r²SCAN run on B2 VRu (Pm-3m) finished: average V Bader charge = 1.12 e, average Ru Bader charge = -1.12 e
r²SCAN run on SrSn2 (Fd-3m) finished: average Sr Bader charge = 1.32 e, average Sn Bader charge = -0.66 e
r²SCAN run on Li3Pd3Al2 (R3m) finished: average Li Bader charge = 0.84 e, average Pd Bader charge = -1.75 e, average Al Bader charge = 1.37 e
r²SCAN run on Ti2NbN3 (Immm) finished: average Ti Bader charge = 1.82 e, average Nb Bader charge = 1.86 e, average N Bader charge = -1.83 e
r²SCAN run on Y4ScIn5 (P4/mmm) finished: average Y Bader charge = 1.39 e, average Sc Bader charge = 1.34 e, average In Bader charge = -1.38 e
r2SCAN+rVV10 run on Ba2ThMg2Bi4 (C2/m) finished: average Ba Bader charge = 1.31 e, average Th Bader charge = 1.76 e, average Mg Bader charge = 1.49 e, average Bi Bader charge = -1.84 e
r2SCAN+rVV10 run on Cs2AuI6Br (I4/mmm) finished: average Cs Bader charge = 0.86 e, average Au Bader charge = 0.09 e, average I Bader charge = -0.27 e, average Br Bader charge = -0.18 e
r²SCAN run on Ta6CoSn2 (P-62m) finished: average Ta Bader charge = 0.62 e, average Co Bader charge = -1.54 e, average Sn Bader charge = -1.10 e
r²SCAN run on LaIr2Ga5 (Immm) finished: average La Bader charge = 1.61 e, average Ir Bader charge = -1.51 e, average Ga Bader charge = 0.28 e
r2SCAN+rVV10 run on Sn5SbTe4 (I4/m) finished: average Sn Bader charge = 0.62 e, average Sb Bader charge = -0.51 e, average Te Bader charge = -0.65 e
r²SCAN run on Nd2Mn3Cu9As7 (P-6) finished: average Nd Bader charge = 1.61 e, average Mn Bader charge = 0.95 e, average Cu Bader charge = 0.12 e, average As Bader charge = -1.02 e
r²SCAN run on BaScPd (P4/nmm) finished: average Ba Bader charge = 1.00 e, average Sc Bader charge = 1.38 e, average Pd Bader charge = -2.38 e
r²SCAN run on Rb8Tl11 (R-3c) finished: average Rb Bader charge = 0.69 e, average Tl Bader charge = -0.50 e
r²SCAN run on EuMn2P2 (P-3m1) finished: average Eu Bader charge = 1.42 e, average Mn Bader charge = 0.86 e, average P Bader charge = -1.57 e
r²SCAN run on rubidium hydrogen sulfate (Pc) finished: average Rb Bader charge = 0.92 e, average H Bader charge = 0.67 e, average S Bader charge = 4.04 e, average O Bader charge = -1.41 e
r²SCAN run on Mg8Ga3Sn2 (Cmmm) finished: average Mg Bader charge = 1.49 e, average Ga Bader charge = -2.12 e, average Sn Bader charge = -2.79 e
r²SCAN run on Ti2Pd3Ag (P4mm) finished: average Ti Bader charge = 1.53 e, average Pd Bader charge = -0.85 e, average Ag Bader charge = -0.51 e
r2SCAN+rVV10 run on xilingolite (Pb3Bi2S6) finished: average Pb Bader charge = 1.07 e, average Bi Bader charge = 1.34 e, average S Bader charge = -0.98 e
r²SCAN run on Ta3V2Ge3 (P63/mcm) finished: average Ta Bader charge = 0.77 e, average V Bader charge = 0.81 e, average Ge Bader charge = -1.30 e
r2SCAN+rVV10 run on rubidium germanium chloride (P21/m) finished: average Rb Bader charge = 0.87 e, average Ge Bader charge = 1.10 e, average Cl Bader charge = -0.66 e
r²SCAN run on Pt2TiAl (I4/mmm) finished: average Pt Bader charge = -1.72 e, average Ti Bader charge = 1.58 e, average Al Bader charge = 1.87 e
r²SCAN run on Ca3AuN (Pnma) finished: average Ca Bader charge = 1.36 e, average Au Bader charge = -2.02 e, average N Bader charge = -2.05 e
r2SCAN+rVV10 run on Ga2PbAt6 (R3) finished: average Ga Bader charge = 0.60 e, average Pb Bader charge = 0.87 e, average At Bader charge = -0.34 e
r2SCAN+rVV10 run on CaMgSe2 (Cmcm) finished: average Ca Bader charge = 1.49 e, average Mg Bader charge = 1.67 e, average Se Bader charge = -1.58 e
r²SCAN run on Zr2Cu2In (P4/mbm) finished: average Zr Bader charge = 1.46 e, average Cu Bader charge = -1.19 e, average In Bader charge = -0.53 e
r2SCAN+rVV10 run on SrLaAgS3 (P21/m) finished: average Ag Bader charge = 0.28 e, average Sr Bader charge = 1.53 e, average La Bader charge = 1.90 e, average S Bader charge = -1.24 e
r²SCAN run on Ba3Ir2Si4 (C2/m) finished: average Ba Bader charge = 1.19 e, average Ir Bader charge = -2.04 e, average Si Bader charge = 0.13 e
r2SCAN+rVV10 run on C8H20N2O10 (P21/c) finished: average C Bader charge = 1.05 e, average H Bader charge = 0.32 e, average O Bader charge = -1.25 e, average N Bader charge = -1.18 e
r2SCAN+rVV10 run on AgIn4SnSe8 (R3m) finished: average Ag Bader charge = 0.35 e, average In Bader charge = 1.21 e, average Sn Bader charge = 1.19 e, average Se Bader charge = -0.80 e
r²SCAN run on yttrium indium oxide (P63cm) finished: average Y Bader charge = 2.26 e, average In Bader charge = 1.90 e, average O Bader charge = -1.39 e
r²SCAN run on Na2MgPuS4 (P2/m) finished: average Na Bader charge = 0.86 e, average Mg Bader charge = 1.71 e, average Pu Bader charge = 1.97 e, average S Bader charge = -1.35 e
r2SCAN+rVV10 run on TbAgTe2 (P-421m) finished: average Ag Bader charge = 0.12 e, average Tb Bader charge = 1.76 e, average Te Bader charge = -0.94 e